DFT results

HISS predicts that the (010) surface plane of LaTaN2O (space group Pbcm) (8.4 Å film) has an ionization potential of 6.12 eV. PBEsol gives the (100) surface plane of BaAgGa3 (space group I4mm) (6.7 Å film) an electron work function of 3.33 eV. r2SCAN gives the (001) surface plane of YAu2 (space group I4/mmm) (8.9 Å film) a surface energy per unit area of 1.35 J/m^2. r2SCAN+D3(BJ)-ATM gives an atomically thin sheet of MoSSe (space group Pmmn) (1 layer) a cleavage energy E_cl of 0.31 J/m^2.